Calculated properties

According to TM, Ga3Al5N7P in P3m1 has a calculated energy band gap of 0.00 eV.

At the PBEsol level, Fe4Co2PdNi in P4mm (at 4 gigapascals) shows a magnetic moment of 1.90 μB/atom.

According to r2SCAN+rVV10, B19 TiPt in Pmma has a spectral reflectance at 589 nm of 48.41 %, a real part of the complex refractive index at 589 nm of 3.188, a k (589 nm) of 2.679, a real part of the complex refractive index at 193 nm of 1.569 and a k (193 nm) of 2.330.

At the r2SCAN+D3(BJ) level, C4H12Ag2N4O8Pt in P21/c (at 1.5 GPa) shows an electron effective mass m* of 1.98 mₑ.